rev-vdW-DF2 predicts that the band of the bend of SiH bonded to three Si (24 modes per cell) on Si(110) slab with a single H atom adsorbed on every top-layer atom (cell covering 1.3 square nanometres) has an intensity-weighted average harmonic wavenumber of 603 cm-1.

scalar-relativistic r²SCAN gives an isolated pair of neutral B and Cd atoms (lowest electronic state found, the interaction energy over the bare nuclei's repulsion) (remark: not checked against measurements) an interatomic screening function at 1.5 Å separation of 0.00206, an interatomic screening function at 1.6 Å separation of 0.00136, an interatomic screening function at 1.8 Å separation of 0.000412, an interatomic screening function at 2 Å separation of -0.000109 and an interatomic screening function at 2.2 Å separation of -0.000342.

HSE06 ΔSCF on r²SCAN+rVV10 geometries predicts that a surface Al atom (bonded to F and 4 O, and to F of the adsorbate; 1.6 Å below the adsorbate-free surface's top heavy atom) beside intact adsorbed ClF3 on amorphous Al2O3 with 7.2 F per nm² (coverage 0.90 per nm²) (remark: its lab check passed, but had no case like this; one small patch, and a learned potential made the glass; the surface is metastable, as it has a lower form; partly dissociated, with a bond stretched by over 18%; its calibration, in a metal, may not carry over; a bond of the surface opens) has an Al 2p3/2 binding energy (referenced to the vacuum level of the adsorbate-free surface, calibrated to one measured line) of 81.79 eV.

DFT-PBEsol predicts that IrGe4 (space group P3121) (r2SCAN structure) has an average Fermi velocity of 3.45 ×10⁵ m/s.

scalar-relativistic LDA predicts that the chlorine–thallium neutral-atom pair in isolation (lowest-energy state found, with respect to the isolated atoms) (remark: not checked against measurements) has a V(r = 0.7 Å) of 653.6 eV, a V(r = 0.8 Å) of 393.1 eV and a V(r = 0.9 Å) of 242.2 eV.

DFT-HSE06 gives a pair made of a hydrogen interstitial defect and an oxygen self-interstitial in α-quartz silica (total magnetic moment 1 μB for q = 0 and 0 μB for q = -1, metastable configuration at q = 0) (remark: one vibration describes it poorly; such barriers missed their lab check, and real ones can be far lower) an electron capture barrier from Marcus theory (initial charge state 0) of 1.29 eV.

PBEsol + defect scattering theory gives Si on Pt's site in Pt2Si (space group I4/mmm) (remark: not checked against measurements; spin-orbit coupling would change it) a Tr(Δρ0)/(3c) (c → 0) of 18.9 μΩ cm per at.%.

r²SCAN+rVV10 predicts that single Ru atom on a freestanding 1L graphene sheet with no defects (at the first-order saddle point of the penetration path) has a perpendicular distance from the mid-plane of the sheet of 0.01 angstrom, a net atomic charge of Ru from Bader analysis of 0.89 e, a Ru magnetic moment (Hirshfeld) of 0.60 μ_B, a net magnetic moment (spin) of 2 μ_B, a nearest-neighbour Ru–C distance of 1.92 angstrom and an E_def(sheet) of 13.89 eV.

r²SCAN on r²SCAN+rVV10 geometries gives a Cl atom (bonded to Al; accepting 2 H bonds from N) of intact adsorbed AlMe2Cl on NH2/NH-terminated β-Si3N4(0001) with 6.0 NH2 nm⁻² and 6.0 NH nm⁻² (surface coverage 0.67 nm⁻²) a Bader effective charge of chlorine in the ground state of -0.84 e, a Bader charge on core-ionised Cl, counting the hole's positive charge of -0.01 e and a Bader electrons gained by the adsorbate upon core-hole creation (overestimates the charge transfer) of 0.10.

HSE06 (relaxed in HSE06) gives Cl interstitial in amorphous In-Ga-O (In:Ga = 3:1) (averaged over sites, Fermi level at EC, chemical potential from ½Cl2) (remark: a learned potential made the glass; not checked against measurements) an E_form, charge state -1 of 0.07 eV.

ωB97M-V/SMD//B3LYP-D4 gives the aqueous cleavage of the Ga-N bond of [Ga(OH)3-NH2]⁻ (a cluster model of GaN in an alkali) by HCl (3 further explicit waters, etchant at 1 mol/L, its parts already together, a path on which the metal first binds the new group) (remark: this method missed its lab check; includes the metal's uptake of water; the metal may hold too few waters) a ΔG of the reactant complex vs. separated reactants (25 °C) of -105.9 kJ/mol, a relative Gibbs energy of TS1 (Ga-Cl formation, 25 °C, separated reactants taken as zero) of -99.3 kJ/mol, a G_rel of the intermediate after coordination of a new non-water ligand to the metal and before bond cleavage (25 °C, reference: separated reactants) of -105.9 kJ/mol, a G_rel(TS2) at 25 °C (Ga–N bond rupture, isolated reactants = 0) of -75.1 kJ/mol and a free energy of the product complex with respect to the isolated reactants at 25 °C of -89.6 kJ/mol.

HSE06 on r²SCAN geometries predicts that an O atom (bonded to 1 In, 1 Ga and 2 Zn; 3.00 Å from the defect) at interstitial H (charge +1; as a hydroxyl; nearest metals Ga at 2.4 Å, Zn at 2.5 Å, In at 2.7 Å, Ga at 2.8 Å and In at 3.1 Å) in non-crystalline InGaZnO4 (remark: such values missed their lab check; a learned potential made the glass; the sign means little, as η is near 1) has a C_Q(¹⁷O) of 1.42 MHz.